Calculated properties

With rev-vdW-DF2, we obtain for c-C(CCH)CHCHCHCH on CoAl(110) with mixed Al/Co termination a net atoms-in-molecules (AIM) charge of the adsorbate of -1.89 e, an adsorption-induced work function shift Δφ for a surface area of 0.91 nm² per adsorbate of -0.78 eV and a highest unscaled harmonic adsorbate frequency ω_max of 3083 cm-1. With r2SCAN+rVV10, we obtain for Hf(MeCp)2Me(OMe) adsorbed on Si(100)-(2×1), with one H on each dimer atom (associative (non-dissociative) adsorption at 0.42 nm⁻²) a net QTAIM charge of the adsorbate of -0.01 e and an E_vac(after adsorption) − E_vac(before adsorption) of -0.28 eV. Calculations on Hf(NEtMe)4 adsorbed on bare Mo(110) (associative (non-dissociative) adsorption at 0.65 nm⁻²) with r2SCAN+rVV10 yield a net QTAIM charge of the adsorbate of -0.41 e and an adsorbate-induced work-function shift, Δφ of -1.55 eV. Calculations on HfCl4 adsorbed on Co(0001), with a full layer of H in fcc hollows (coverage 1.19 per nm², intact) with r2SCAN+rVV10 yield a net QTAIM charge of the adsorbate of -0.02 e, an adsorbate-induced work-function shift, Δφ of 0.01 eV and an adsorbate magnetic moment, Hirshfeld spin analysis, magnitude of 0.00 μ_B. With rev-vdW-DF2, we obtain for CH2C adsorbed on Ir(111) a net atoms-in-molecules (AIM) charge of the adsorbate of -0.31 e, an adsorption-induced work function shift Δφ for a surface area of 1.03 nm² per adsorbate of -0.39 eV and a highest unscaled harmonic adsorbate frequency ω_max of 3098 cm-1. With rev-vdW-DF2, we obtain for Ti(HCl)(NH)Cl3 on the mixed nitrogen/titanium-terminated TiN (100) surface a net atoms-in-molecules (AIM) charge of the adsorbate of -1.10 e, an adsorption-induced work function shift Δφ for a surface area of 1.07 nm² per adsorbate of 0.77 eV and a highest unscaled harmonic adsorbate frequency ω_max of 3405 cm-1. With r2SCAN+rVV10, we obtain for RuCp2 on bare Cu(111) (associative (non-dissociative) adsorption at 1.14 nm⁻²) a net QTAIM charge of the adsorbate of 0.03 e and an adsorbate-induced work-function shift, Δφ of -1.07 eV. With rev-vdW-DF2, we obtain for RhO(chd) adsorbed on Rh(111) (chd: 1,3-cyclohexadiene) a net atoms-in-molecules (AIM) charge of the adsorbate of -0.33 e, an adsorption-induced work function shift Δφ for a surface area of 1.01 nm² per adsorbate of -1.19 eV and a highest unscaled harmonic adsorbate frequency ω_max of 3094 cm-1. With r2SCAN+rVV10, we obtain for Ti(NMe2)4 adsorbed on β-Si3N4(0001) with 6.0 F and 6.0 NH per nm² (associative (non-dissociative) adsorption at 0.67 nm⁻²) a net QTAIM charge of the adsorbate of 0.05 e and an E_vac(after adsorption) − E_vac(before adsorption) of -0.09 eV. With rev-vdW-DF2, we obtain for NH2 on (110)-oriented tetragonal MoSi2 with a mixed Mo/Si terminating layer a net atoms-in-molecules (AIM) charge of the adsorbate of -0.70 e, an adsorption-induced work function shift Δφ for a surface area of 1.25 nm² per adsorbate of -0.30 eV and a highest unscaled harmonic adsorbate frequency ω_max of 3399 cm-1. With r2SCAN+rVV10, we obtain for H2O2 adsorbate on a distorted, bare cubic TaN(100) slab (associative (non-dissociative) adsorption at 0.65 nm⁻²) (remark: the thin slab distorts; the surface is metastable, as it has a lower form; at best metastable, as a reacted form is lower in r2SCAN+rVV10) a net QTAIM charge of the adsorbate of -0.07 e and an adsorbate-induced work-function shift, Δφ of 0.09 eV. With rev-vdW-DF2, we obtain for Ru(cyclo[CH2CHCHCHCHCH]) adsorbed on Ru(0001) precovered with 9.8 O per nm² (1.02 nm² cell) a net atoms-in-molecules (AIM) charge of the adsorbate of 0.70 e, a ΔWF on adsorption of -1.66 eV and a highest unscaled harmonic adsorbate frequency ω_max of 3098 cm-1.